* HfZrCu2 in P4/mmm: DFT-r2SCAN (remark: metallic, and in good metals electrons carry most of the heat) ratio of bulk to shear moduli (K/G) 2.90, P-wave velocity V_P 4.42 km/s, S-wave velocity V_S 2.15 km/s, Debye velocity 2.42 km/s, Debye temperature 279 K, κ_L,min 0.73 W/m-K
* ordered NbSe1.5S0.5 in P-6m2: r2SCAN+rVV10 shear modulus 25.5 GPa, E 64.7 GPa, Poisson's ratio (μ) 0.27, calculated density 5.75 g/cc, B 37.1 GPa, elastic anisotropy index Aᵁ 5.3